* amorphous multicomponent oxide with In, Ga and Zn cations in a mole ratio of 5:1:3, Ga atom (bonded to 4 O at 1.80 to 1.90 Å), non-defective cell, melt-quench realization 1: r²SCAN with semicore states (remark: such values missed their lab check; a learned potential made the glass; the sign means little, as η is near 1) quadrupole coupling C_Q of ⁷¹Ga 19.8 MHz
* wurtzite polymorph of ZnO, film orientation (0001), biaxial strain ε = -2%: r²SCAN+rVV10 mean Born effective charge of Zn (perpendicular to c) 2.06 e, mean Born effective charge of Zn (along c) 2.16 e, mean Born effective charge of O (perpendicular to c) -2.06 e, mean Born effective charge of O (along c) -2.16 e
* pristine Ir(111), surface Ir atom (bonded to 9 Ir, and to N of the adsorbate; 0.2 Å above the adsorbate-free surface's top heavy atom; one of 2 alike) beside intact adsorbed Ti(NMe2)4, 0.98 nm⁻² coverage: r²SCAN+rVV10 shortest bond length Ir-Ir 2.69 Å, longest bond length Ir-Ir 2.84 Å, bond length Ir-N (to the adsorbate) 2.15 Å
* decomposition of surface-bound CH3CHOH to surface-bound CH3CHO and hydrogen adatom on W(110): RPBE//rev-vdW-DF2 activation barrier from the adsorbed reactant 0.63 eV